Calculations on AuNa2K3O2Te (P-4m2, #115) (+2% (001) biaxial strain, out-of-plane dimension fixed) with LDA yield a CBM effective mass of 1.06 m_e.
With PBEsol, we obtain for AuLaCa2Se4 (Cmmm, #65) a ΔE_f of -1.5 eV/atom.
With PBEsol+DMFT, we obtain for ordered Ge0.5Sn0.5TiC (I-4m2, #119) (fixed GeSi2C2Sn cell) a largest local d moment surviving at long times in the paramagnet of 0.090 μB, a largest instantaneous d-electron local moment of 1.525 μB and a m*/m_band of 1.100.
Calculations on Al3S2 (R-3m, #166) (fixed Al3Se2 cell) with HSE03 yield an electronic density of states near the Fermi level (within about 0.2 eV) of 0.164 states/eV per atom.
Calculations on ordered LuSe0.8S0.2 (I4/mmm, #139) with r2SCAN yield a mean atomic volume of 22 Å^3/atom.
With MS0, we obtain for Hg3Zn2S5 (I-4m2) (+1% uniaxial strain along [001], other dimensions held) a calculated lowest direct bandgap of 0.534 eV.
Calculations on Al2Ca2Te5 (P-3m1, #164) with HSE06+D3(BJ) yield a calculated lowest direct bandgap of 1.090 eV.
Calculations on InPtAu6 (I4/mmm) with PBEsol yield an electronic density of states near the Fermi level (within about 0.2 eV) of 0.306 states/eV per atom.